Computed values

Task: estimate the r²SCAN+rVV10 result for Mn2SCl2 [P-3m1].
Answer: largest atomic moment 4.36 μB, magnetisation 0.00 T and lead of parallel spins over the best other order -62.1 meV per magnetic atom

Q: What does GGA-PBE give for GdPd7Si [F-43m]?
A: The largest atomic moment is 6.94 μB, the magnetisation is 0.54 T, the size of the spin polarisation at Fermi level is 1 % and the lead of parallel spins over the best other order is 1 meV per magnetic atom.